Simulation summary

When PKU-5 (Al4B6O15) is calculated with r2SCAN0 (remark: without LO-TO splitting), the ω_max(Γ) is 1461 1/cm.

We ran r2SCANh on SrW2O6 in C2/m and found that its magnetization M is 0.00 Bohr magnetons per atom.

We ran DFT (r2SCAN) on the (21-30) surface of Mg3BN3 in P63/mmc and found that its surface energy σ is 1.23 J m-2.

We ran DFT (r2SCAN) on Mo2CrB2 in P4/mbm and found that its charge-current spin polarization Pj (majority spin positive) is 0.00 %, its minimum plasma energy ħω_p over all directions is 2.58 eV, its plasma frequency maximized over polarization directions is 3.26 eV, its ρ0λ is 16.7 10⁻¹⁶ Ω m², its product of bulk resistivity and mean free path along the most favourable axis is 15.7 10⁻¹⁶ Ω m² and its worst-axis ρλ product is 19.0 10⁻¹⁶ Ω m².

We ran phonons at Γ and the response to a field (r2SCAN) on Sc2SeS2 in C2/m, monoclinic (temperature: 300, bands: hse06, carriers: holes, doping: 19) and found that its εs (AMSET input) is 19.7 and its effective POP energy is 44 meV.

When Cu2HgGeSeS3 in Cm, monoclinic is calculated with r2SCAN+rVV10, the heat of formation is -0.36 eV per atom.

We ran DFT (r2SCAN) on Sc3Te2S2 in R-3m, rhombohedral and found that its K0 is 33 GPa.

We ran phonons at Γ and the response to a field (r2SCAN) on Cu2MgSiTe4 in I-42m (temperature: 300, bands: hse06, carriers: electrons, doping: 19) and found that its εs (AMSET input) is 10.8 and its effective POP energy is 31 meV.